With r²SCAN, we obtain for tetragonal Fe-Ir compound Fe₄Ir (space group I4/m) a highest magnetic moment on any atom of 2.94 Bohr magnetons, a saturation magnetization of 2.25 T, a magnitude of the spin polarisation of the Fermi-level density of states of 19 % and a FM stabilisation energy against the most favourable competing order of 112 meV per magnetic atom.
Calculations on monoclinic zinc manganese oxide (Zn₂Mn₃O₈) (space group C2/m) with r²SCAN yield a highest magnetic moment on any atom of 2.52 Bohr magnetons, a saturation magnetization of 0.00 T and a FM stabilisation energy against the most favourable competing order of -6 meV per magnetic atom.
With r2SCAN+rVV10, we obtain for cubic Ti-Nb-Pd compound Ti₂NbPd (space group Fm3̄m) (remark: the magnetic order is undecided) a highest magnetic moment on any atom of 0.10 Bohr magnetons, a saturation magnetization of 0.03 T, a magnitude of the spin polarisation of the Fermi-level density of states of 13 % and a FM stabilisation energy against the most favourable competing order of 1 meV per magnetic atom.
Calculations on monoclinic copper manganese aluminum oxide (Cu₈MnAl₁₅O₃₂) (space group C2/m) with r2SCANh (remark: the magnetic order is undecided) yield a highest magnetic moment on any atom of 2.65 Bohr magnetons, a saturation magnetization of 0.09 T and a FM stabilisation energy against the most favourable competing order of -3 meV per magnetic atom.
With r2SCAN+U, we obtain for monoclinic barium ytterbium tungsten oxide (Ba₇YbW₁₆O₄₈) (space group Cm) a highest magnetic moment on any atom of 0.29 Bohr magnetons, a saturation magnetization of 0.00 T and a FM stabilisation energy against the most favourable competing order of 13 meV per magnetic atom.
Calculations on rhombohedral Sm-Co-Ga compound Sm₂Co₅Ga₂ (space group R3̄m) with r²SCAN (remark: 4f moments left out) yield a highest magnetic moment on any atom of 1.85 Bohr magnetons, a saturation magnetization of 0.21 T, a magnitude of the spin polarisation of the Fermi-level density of states of 32 % and a FM stabilisation energy against the most favourable competing order of -28 meV per magnetic atom.
With r²SCAN, we obtain for tetragonal cerium tantalum nitride (Ce₃Ta₂N₆) (space group I4/mmm) (remark: the magnetic order is undecided) a highest magnetic moment on any atom of 0.91 Bohr magnetons, a saturation magnetization of 0.22 T, a magnitude of the spin polarisation of the Fermi-level density of states of 59 % and a FM stabilisation energy against the most favourable competing order of 1 meV per magnetic atom.
With HSE06, we obtain for cubic manganese scandium oxide (MnSc₂O₄) (space group Fd3̄m) a highest magnetic moment on any atom of 4.14 Bohr magnetons, a saturation magnetization of 0.00 T and a FM stabilisation energy against the most favourable competing order of -6 meV per magnetic atom.
With r2SCAN+rVV10, we obtain for orthorhombic Sc₇Ge₂Te₂ (space group Imm2) a highest magnetic moment on any atom of 0.40 Bohr magnetons, a saturation magnetization of 0.00 T, a magnitude of the spin polarisation of the Fermi-level density of states of 0.00 % and a FM stabilisation energy against the most favourable competing order of -8 meV per magnetic atom.
Calculations on triclinic lithium vanadium oxide (Li₄V₅O₁₀) (space group P1̄) with r2SCAN+U yield a highest magnetic moment on any atom of 1.45 Bohr magnetons, a saturation magnetization of 0.00 T and a FM stabilisation energy against the most favourable competing order of -29 meV per magnetic atom.
With r2SCAN+rVV10, we obtain for B2 TiCo (space group Pm-3m) a highest magnetic moment on any atom of 1.39 Bohr magnetons, a saturation magnetization of 0.39 T, a magnitude of the spin polarisation of the Fermi-level density of states of 66 % and a FM stabilisation energy against the most favourable competing order of 83 meV per magnetic atom.
Calculations on Ag8Al7HfTe16 (space group I-4) with HSEsol yield a highest magnetic moment on any atom of 0.47 Bohr magnetons and a saturation magnetization of 0.01 T.
Calculations on orthorhombic manganese cobalt ruthenium arsenide (Mn₃CoRu₂As₃) (space group Amm2) with r²SCAN yield a highest magnetic moment on any atom of 3.82 Bohr magnetons, a saturation magnetization of 1.05 T, a magnitude of the spin polarisation of the Fermi-level density of states of 41 % and a FM stabilisation energy against the most favourable competing order of 30 meV per magnetic atom.
With r2SCAN+U, we obtain for triclinic Y₇HgMn₈Te₈O₄₈ (space group P1) (remark: the magnetic order is undecided) a highest magnetic moment on any atom of 3.35 Bohr magnetons, a saturation magnetization of 0.01 T and a FM stabilisation energy against the most favourable competing order of 0.0 meV per magnetic atom.
Calculations on tetragonal CrZr₈Si₇O₃₂ (space group I4̄) with PBE0 (remark: the magnetic order is undecided) yield a highest magnetic moment on any atom of 1.53 Bohr magnetons and a saturation magnetization of 0.05 T.
Calculations on Sr16RuSi7O32 (space group P1) with r2SCAN0 yield a highest magnetic moment on any atom of 0.94 Bohr magnetons and a saturation magnetization of 0.03 T.
With r²SCAN, we obtain for rhombohedral Hf-Mn-Fe compound Hf₃MnFe₈ (space group R3m) a highest magnetic moment on any atom of 3.65 Bohr magnetons, a saturation magnetization of 1.32 T, a magnitude of the spin polarisation of the Fermi-level density of states of 5 % and a FM stabilisation energy against the most favourable competing order of 81 meV per magnetic atom.
Calculations on triclinic copper vanadium molybdenum oxide (Cu₈V₇MoO₃₂) (space group P1) with r2SCAN+U+rVV10 (remark: the magnetic order is undecided) yield a highest magnetic moment on any atom of 0.68 Bohr magnetons, a saturation magnetization of 0.02 T and a FM stabilisation energy against the most favourable competing order of 0.0 meV per magnetic atom.
Calculations on tetragonal praseodymium uranium nitride (Pr₄UN₅) (space group I4/m) with r2SCAN+rVV10 (remark: 4f moments left out) yield a highest magnetic moment on any atom of 0.88 Bohr magnetons, a saturation magnetization of 0.00 T, a magnitude of the spin polarisation of the Fermi-level density of states of 0.00 % and a FM stabilisation energy against the most favourable competing order of -7 meV per magnetic atom.
With r²SCAN, we obtain for orthorhombic Ti-Fe compound Ti₆₃Fe (space group Fmm2) (remark: the magnetic order is undecided) a highest magnetic moment on any atom of 3.02 Bohr magnetons, a saturation magnetization of 0.00 T, a magnitude of the spin polarisation of the Fermi-level density of states of 0.00 % and a FM stabilisation energy against the most favourable competing order of -1 meV per magnetic atom.
Calculations on LiBaCa2 (space group P4mm) with r²SCAN (remark: the magnetic order is undecided) yield a highest magnetic moment on any atom of 0.06 Bohr magnetons, a saturation magnetization of 0.02 T and a magnitude of the spin polarisation of the Fermi-level density of states of 3 %.
Experimentally, Nd3Co13B2 (P6/mmm) has an ordered moment of 1.5 μB (for Nd, 295 K, 2e site, neutron diffraction) and a saturation moment per atom of 1.16 μB. With r²SCAN, we obtain for Nd3Co13B2 (space group P6/mmm) (remark: 4f moments left out; the magnetic order is undecided) a highest magnetic moment on any atom of 1.93 Bohr magnetons, a saturation magnetization of 0.84 T, a magnitude of the spin polarisation of the Fermi-level density of states of 58 % and a FM stabilisation energy against the most favourable competing order of 3 meV per magnetic atom.
With r2SCAN+rVV10, we obtain for rhombohedral silver niobium sulfide (AgNb₄S₈) (space group R3m) (remark: the magnetic order is undecided) a highest magnetic moment on any atom of 0.46 Bohr magnetons, a saturation magnetization of 0.09 T, a magnitude of the spin polarisation of the Fermi-level density of states of 39 % and a FM stabilisation energy against the most favourable competing order of 0.0 meV per magnetic atom.
Calculations on monoclinic WMo₇Br₁₆Cl₈ (space group Cm) with r2SCAN+U+rVV10 yield a highest magnetic moment on any atom of 2.12 Bohr magnetons, a saturation magnetization of 0.00 T and a FM stabilisation energy against the most favourable competing order of -140 meV per magnetic atom.